Calculated properties

RPBE gives adsorbed Au cluster of size n = 2 on Ir(111) (lowest form found, unreacted with the surface) (remark: the same calculation in r2SCAN+rVV10 missed its lab check) an energy gain per atom on clustering of isolated adatoms (positive if clustering is favorable) of 0.02 eV, an energy required to detach a single atom from the cluster onto the bare surface as an isolated adatom of 0.05 eV, a formation energy per atom relative to the bulk metal of 0.02 eV and a binding energy per atom relative to free atoms (positive = bound) of 2.44 eV.